{"formula": "solid Sr(diglyme)(C2H12B2N)2 (C2H12B2N has SMILES [BH3-][N+]([BH3-])(C)C)", "case": "molecular crystal, Pnma, Z = 4, model packing from the Ca analogue, not an observed structure", "xc": "rev-vdW-DF2", "average Sr-O bond distance [angstrom]": 2.595, "average Sr-B bond distance [angstrom]": 2.977, "shortest H···H contact between neighboring molecules [angstrom]": 2.03, "min. intermol. B-H dist. [angstrom]": 2.74, "min. intermol. C-H dist. [angstrom]": 2.85}